DFT results

1. VCa$_3$N$_3$ (Cmcm, No. 63): DD-r2SCANH smallest vertical gap relative to the band gap E$_g$, both from DD-r2SCANH 0.00 eV